compound, space group, theory, result
monoclinic Pu4SrO12, No. 12, DFT (r2SCAN), energy above hull 121 meV/atom; cohesive energy 5.72 eV/atom; density 7.26 g/cm³; formation energy with spin-orbit coupling -2.934 eV/atom
orthorhombic AgK2As, No. 63, r²SCAN+rVV10, electron mass (along c) 0.20 m_e; electron mass (along a) 0.70 m_e; electron mass (along b) 1.2 m_e
orthorhombic Sn2PrLi, No. 63, DFT (r2SCAN), volume 24.6 Å³ per atom
tetragonal CuBaSb2, No. 129, r²SCAN+rVV10, "electrons per atom (filled shells, Sb 5p) 4.0; band centre from the Fermi level (filled shells, Sb 5p) -2.27 eV"